Calculated properties

The (11-20) surface plane of TaWCN [P-6m2] (slab thickness = 4.4 Å) was studied in r2SCAN meta-GGA, where its work function equals 4.38 eV. Within r2SCAN meta-GGA, a film, in (010) orientation, of MgLa2IrO6 (approx. thickness 8 Å, Se instead of the outermost O) is found to have a work function of 4.90 eV. Within r2SCAN meta-GGA, the (010) surface plane of La3Pt2NiZnSn2 [Amm2] (slab thickness = 6.5 Å) is found to have a work function of 2.38 eV. The (110) surface plane of ScZrRuFe [F-43m] (slab thickness = 8.9 Å) was studied in HSE06 hybrid DFT (remark: doubtful), where its work function equals 4.23 eV. The (11-20) surface plane of Mg2BiN [R-3m] (slab thickness = 4.9 Å) was studied in r2SCAN meta-GGA, where its work function equals 3.84 eV. Within r2SCAN meta-GGA, the (110) surface of VCrMnGe [F-43m] (8.1 Å film) (remark: doubtful) is found to have a work function of 4.63 eV. The (010) surface of Co3Cu4 [Imm2] (8.9 Å film) was studied in DFT (PBEsol), where its work function equals 4.78 eV. The (100) surface plane of Sc4AsS3 [I4/mmm] (slab thickness = 13.1 Å) was studied in WC, where its work function equals 3.00 eV. Within DFT-LDA, a neutral missing selenium atom (V_Se) (next to 1 Sn and 2 Ti) in a sheet of ZrTi2Sn2Se10 (30-atom supercell) (remark: doubtful) is found to have a work function of 5.37 eV. Within DFT-LDA, the (11-20) surface plane of Sc3O [P6_322] (slab thickness = 13.9 Å) is found to have a work function of 2.32 eV. The (110) surface plane of MnPd3Ga2 [P4/mmm] (slab thickness = 4.4 Å) was studied in DFT (PBEsol), where its work function equals 4.66 eV. The (001) surface plane of Ba2CuO4 [I4/mmm] (slab thickness = 12.8 Å) was studied in mBEEF, where its work function equals 3.37 eV. The (010) surface plane of VWMo2Si8 [Cmm2] (slab thickness = 11.7 Å) was studied in DFT-LDA, where its work function equals 4.56 eV. A neutral missing hafnium atom (Va_Hf) in a sheet of HfVS2Se2 (36-atom supercell) was studied in DFT (PBEsol) (remark: doubtful), where its work function equals 5.67 eV. Within DFT (PBEsol), the (010) surface plane of Hf3Mo2Pd [Cmmm] (slab thickness = 13.7 Å) is found to have a work function of 4.53 eV. The (010) surface plane of Nb5Al [Cmmm] (slab thickness = 20.4 Å) was studied in HSE06 hybrid DFT, where its work function equals 4.88 eV. Within HSEsol, the (11-20) surface plane of Y5N [R-3m] (slab thickness = 5.2 Å) is found to have a work function of 3.01 eV. The (001) surface plane of HfRhAs [Pnma] (slab thickness = 11.3 Å) was studied in HSE06 hybrid DFT, where its work function equals 3.96 eV. Within r2SCAN+rVV10, an arsenic-for-selenium substitution (As_Se) (site 3 of 3) in a sheet of In8Te2Se3S3 (substitution level 1/6) (remark: doubtful) is found to have a work function of 5.72 eV. Within TM, the (111) surface plane of RuIr3 [Pm-3m] (slab thickness = 8.8 Å) is found to have a work function of 5.43 eV. The (311) surface of PaO2 [Fm-3m] (8.1 Å film) was studied in r2SCAN+D4, where its work function equals 2.89 eV. Within r2SCAN+SOC, the (110) surface of Y5CuGa4 [P4/mmm] (9.8 Å film) is found to have a work function of 3.43 eV. Within HSE06 hybrid DFT, a film, in (100) orientation, of Zn2InAl2 (thickness: approx. 10 Å, indexing: ordered cell, substitution: Tl for outermost In) is found to have a work function of 4.32 eV. The (100) surface plane of CoNi2Au3Sn6 [C2/m] (slab thickness = 6.3 Å) was studied in DFT (PBEsol), where its work function equals 4.58 eV.